First-principles data

Crystal; Space group; Case; Functional; Result
niobium tungsten molybdenum selenide NbW2MoSe8; Pmm2; (010) plane strained biaxially by -0.75%; r²SCAN+D3(BJ); "longest W–neighbour distance in the first coordination sphere 2.540 Å; relative change in the (010) interplanar spacing 0.325 %"
hafnium tungsten oxide HfWO5; C2; (100) plane strained biaxially by +2.4%; r²SCAN; "longest W–neighbour distance in the first coordination sphere 2.118 Å; relative change in the (100) interplanar spacing -1.093 %"
ordered W0.8Mo0.2; Fmmm; -; GGA-PBE; longest W–neighbour distance in the first coordination sphere 2.762 Å
titanium molybdenum tungsten telluride TiMo2WTe8; Pmm2; (010) plane strained biaxially by -1.5%; rev-vdW-DF2; "longest W–neighbour distance in the first coordination sphere 2.744 Å; relative change in the (010) interplanar spacing 1.310 %"
NbWMo2Se8; Pmm2; +3% biaxial strain in the (010) plane; PBE+D3(BJ); "longest W–neighbour distance in the first coordination sphere 2.558 Å; relative change in the (010) interplanar spacing -1.284 %"
ordered WS0.25Se1.75; Pm; (001) plane strained biaxially by +0.5%; PBE+D3(BJ); "longest W–neighbour distance in the first coordination sphere 2.547 Å; relative change in the (001) interplanar spacing -0.193 %"
beta-WP2; -; (001) plane strained biaxially by -2.4%; GGA-PBE; "longest W–neighbour distance in the first coordination sphere 2.496 Å; relative change in the (001) interplanar spacing 1.773 %"
WMoGeSi3; Amm2; -1.5% uniaxial strain along [001]; GGA-PBE; "longest W–neighbour distance in the first coordination sphere 2.677 Å; mean transverse strain ε_trans 0.268 %"
MoW3Ge3Si5; Cm; +1.6% [001] uniaxial strain; GGA-PBE; "longest W–neighbour distance in the first coordination sphere 2.781 Å; mean transverse strain ε_trans -0.217 %"
titanium vanadium tungsten nitride TiV2W3N6; Imm2; +1.5% [001] uniaxial strain; r²SCAN; "longest W–neighbour distance in the first coordination sphere 2.162 Å; mean transverse strain ε_trans -0.280 %"
tungsten molybdenum sulfide W2MoS6; Cm; (001) plane strained biaxially by -1.2%; PBE+D3(BJ); "longest W–neighbour distance in the first coordination sphere 2.411 Å; relative change in the (001) interplanar spacing 0.327 %"
sodium lithium tungsten oxide NaLiW2O4; C2/m; +4.5% [010] uniaxial strain; GGA-PBEsol; "longest W–neighbour distance in the first coordination sphere 2.166 Å; mean transverse strain ε_trans -1.057 %"
tantalum molybdenum tungsten arsenide TaMo2WAs6; Cm; -1.5% [010] uniaxial strain; GGA-PBEsol; "longest W–neighbour distance in the first coordination sphere 2.562 Å; mean transverse strain ε_trans 0.572 %"
W2NbCN2; Cm; (001) plane strained biaxially by -0.75%; GGA-PBEsol; "longest W–neighbour distance in the first coordination sphere 2.230 Å; relative change in the (001) interplanar spacing 0.514 %"
HfTiW2Mo2 intermetallic; Imm2; (001) plane strained biaxially by -1%; GGA-PBEsol; "longest W–neighbour distance in the first coordination sphere 2.634 Å; relative change in the (001) interplanar spacing 1.120 %"
tungsten molybdenum oxide W2MoO9; Cmmm; (010) plane strained biaxially by +2%; GGA-PBEsol; "longest W–neighbour distance in the first coordination sphere 1.936 Å; relative change in the (010) interplanar spacing -0.628 %"
ordered WSe0.75Te1.25; Pm; (001) plane strained biaxially by +0.5%; r²SCAN+D3(BJ); "longest W–neighbour distance in the first coordination sphere 2.855 Å; relative change in the (001) interplanar spacing -0.373 %"
WTiO4; Cmmm; +3% uniaxial strain along [100]; GGA-PBE; "longest W–neighbour distance in the first coordination sphere 2.029 Å; mean transverse strain ε_trans -0.547 %"
WMoS3Se; Cm; +1.5% biaxial strain in the (100) plane; r²SCAN+D3(BJ); "longest W–neighbour distance in the first coordination sphere 2.533 Å; relative change in the (100) interplanar spacing -0.813 %"
WRu4Ir intermetallic; Amm2; -3.6% [100] uniaxial strain; GGA-PBEsol; "longest W–neighbour distance in the first coordination sphere 2.792 Å; mean transverse strain ε_trans 1.078 %"
WMoO6; Pmm2; -; GGA-PBEsol; longest W–neighbour distance in the first coordination sphere 1.899 Å
zirconium tungsten titanium silicide ZrW2TiSi4; Pm; (001) plane strained biaxially by +0.75%; GGA-PBE; "longest W–neighbour distance in the first coordination sphere 2.703 Å; relative change in the (001) interplanar spacing -0.744 %"
W3Mo5N8; C2/m; +2% uniaxial strain along [001]; r²SCAN; "longest W–neighbour distance in the first coordination sphere 2.214 Å; mean transverse strain ε_trans -0.467 %"
WMo3Te8; Imm2; at 3 GPa; r²SCAN+rVV10; "longest W–neighbour distance in the first coordination sphere 2.711 Å; ΔV/V0 -6.306 %"